First-principles data

According to PBEsol on HSE06 geometries, La on Hf's site next to S on O's site in monoclinic HfO2 (space group P21/c) (charge 0, spin 1/2, on the O site with 3 Hf at a mean 2.08 Å, about C1 symmetry, nucleus: Hf with 7 O at 2.05 to 2.26 Å and 1 S at 2.74 Å, 2.74 Å from the atom with the most spin) (remark: this charge is never the stable one; the isotropic part lacks core polarization) has an isotropic hyperfine coupling constant of ¹⁷⁷Hf of -8.98 MHz and a dipolar ¹⁷⁷Hf hyperfine coupling constant T (A∥ = a_iso + 2T) of 0.23 MHz.